Rb$_2$Pt$_3$Se$_4$ in Fmmm, #69 / DFT (PBEsol) / share of the other modes' expansion at 300 K that stiffening modes cancel, by PBEsol 1 %
KOH·2H2O in P4mm / DFT (PBEsol) / share of the other modes' expansion at 300 K that stiffening modes cancel, by PBEsol 4 %